Calculated properties

When Nb2VMoO6 (R3) is calculated with DFT-PBE (remark: doubtful: it includes the strain energy of another functional's geometry), the energy relative to the composition-weighted average of V3MoO6 and Nb3MoO6 in their R3 forms is -26.34 meV/atom.
When NbV2MoO6 (R3) is calculated with DFT-PBE (remark: doubtful: it includes the strain energy of another functional's geometry), the energy relative to the composition-weighted average of V3MoO6 and Nb3MoO6 in their R3 forms is 2.494 meV/atom.